Computed values

Within GGA-PBE, CaGa4O7 [C2/c] (-1% biaxial strain in the (001) plane) is found to have a longest distance from Ca to its first shell of neighbours of 2.355 Å and a strain normal to the (001) plane of 0.774 %.